Simulation summary

ruthenium dioxide in Pa-3 by WC => near-Fermi-level density of states (DOS, window half-width ≈ 0.4 eV) 0.544 states/eV per atom